Computed values

Co3NiAl4 [R3], uniaxial strain ε = -0.5% along [11-20] by GGA-PBE => volume 12.2 Å³ per atom
SiSn [P-3m1] by MACE-MPA-0 (machine-learned potential) => volume 27.4 Å³ per atom
Pb2HfTiO6 [Pmm2] by GGA-PBEsol => calculated band gap 2.32 eV
Nb2S3Se, freestanding sheet by GGA-PBE => mean distance to the nearest neighbour 2.499 Å, height between the outermost atoms 3.291 Å, lattice constant a 3.378 Å, lattice constant b 5.852 Å, mean distance from the Nb site to its 6 nearest neighbours 2.516 Å